Simulation summary

compound	space group	case	method	remark	result
In5Pd6Zn(010) surface	C2/m, No. 12	t_film = 6.8 Å	HISS	-	calculated band gap 0.00 eV
N6Y5Zr(010) surface	C2/m, No. 12	t_film = 15.3 Å	SevenNet-0 (machine-learned potential)	-	E_surf 1.48 J/m²
Zn7S5SeTe	R3m	-	LDA	-	calculated largest eigenvalue gap in the neighborhood of the Fermi level 0.263 eV; calculated gap between the highest occupied and lowest unoccupied levels 0.263 eV
Au4Ga3Sn3	P3m1, No. 156	-	SCAN+rVV10	doubtful: it includes the strain energy of another functional's geometry	ΔE_f -0.26 eV per atom
MgPdRhZn	F-43m, No. 216	cadmium incorporated on the magnesium sublattice (CdMg), 1 out of 8	r²SCAN+SOC	-	substitution energy 0.88 eV
Ni7Si	Fm-3m, No. 225	neutral silicon vacancy (VSi), 32-atom cell, Ni-rich growth conditions	r²SCAN+rVV10	-	defect formation energy 1.85 eV
CGa2La2Ru2	C2/m, No. 12	-	PBEsol	-	θ_D from the mean sound velocity 274.4 K
Ca6ZnAl	I4/mmm	-	PET-OMat-S (machine-learned potential)	-	volume per atom 33.8 A^3/atom
Ba3NiSb2O9	P-3m1	neutral O vacancy (next to 1 Ni and 1 Sb), 30-atom cell	r2SCAN	-	M_tot per cell 3.999 Bohr magnetons; highest spin moment of any atom 1.702 Bohr magnetons
Fe4NiPt3(110) surface	P4/mmm, No. 123	t_film = 7.5 Å	SOGGA	-	total magnetic moment per atom 1.69 μB per atom
Ag2Cu5	I4/mmm	(101) surface, 8.2 Å film	HSE06	-	calculated band gap 0.00 eV
In3GaAsSb3	R3m	(11-20) surface, 4.5 Å film	HSE06	-	calculated lowest direct bandgap 1.949 eV